crystal; space group; system; lab value; functional; formation enthalpy [eV per atom]
triclinic F4Re; P-1; -; -; DFT-r2SCAN; -2.22
Cs2TlCrSe3; C2/m; -; -; DFT-PBE; -0.76
monoclinic GeRh2S3; P2_1; -; -; DFT-PBE; -0.49
triclinic CCs3NiO5; P-1; -; -; r²SCAN+U; -1.64
CaTh2Ni2; P63/mmc; -; -; r²SCAN+rVV10; -0.12
ZrI4; P2/m; -; ZrI4 (cubic, Pa-3): formation enthalpy = -488.7 kJ/mol (298 K); DFT-PBE; -0.88
rhombohedral Ca2IrZn3; R-3m; -; -; r²SCAN+rVV10; -0.40
cubic LiRhSbZn; F-43m; -; -; DFT-r2SCAN; -0.44
cubic Ba2O6PdTi; Fm-3m; -; -; DFT-r2SCAN; -2.50
tetragonal NaNbNi2Sb2; I-42d; -; -; DFT-r2SCAN; -0.39
trigonal CLa2NiSr6; P-3m1; spin-paired calculation; -; DFT-r2SCAN; -0.03
SnSiO3(SeO4); P1; -; -; r²SCANh; -1.59
HfMn2Pt3Sb3; Imm2; -; -; DFT-r2SCAN; -0.75
tetragonal Cs2LiSb2Sc; P-4m2; -; -; DFT-r2SCAN; -0.85
GdTcO4Br2; I-4m2; -; -; r²SCAN+rVV10; -2.00
rhombohedral Cl3Fe; R-3; -; formation enthalpy = -96.4 kcal/mol, or -1.05 eV/atom (291 K); DFT-PBE; -0.77
triclinic Br8O2P2; P-1; -; -; r²SCAN+D4; -0.69
rhombohedral CoI3O9; R-3; -; -; r²SCAN+rVV10; -0.36
cubic BeF2; F-43m; -; BeF2 (quartz type, P3121): formation enthalpy = -1026.8 kJ/mol, or -3.5474 eV/atom (298 K); DFT-PBE; -3.21
monoclinic GaMnN3Si; Cc; -; -; DFT-r2SCAN; -0.87
Cs2PtF6; P-3m1; -; -; DFT-r2SCAN; -2.40
TlCoIO6; P312; -; -; r²SCAN+U; -0.75
rhombohedral B3C3Y; R-3c; -; -; DFT-r2SCAN; -0.34
Ra2BaUO6; P1; -; -; DFT-r2SCAN; -3.19